First-principles data

[r²SCAN] MnP-type palladium monosilicide (013) surface: surface energy = 1.3 J/m²
[r2SCAN+rVV10] chalcopyrite zinc tin arsenide (110) surface: surface energy = 0.8 J/m²